First-principles data

hexagonal ScPtNiGa (11-20) surface [P-6m2, no. 187], d_slab = 4.1 Å / DFT-HSE06 / E_vac − E_F: 4.30 eV